Calculated properties

lead titanium selenide PbTiSe3 in P4mm by PBEsol => density of states within about 0.2 eV of the Fermi level 0.135 states/eV per atom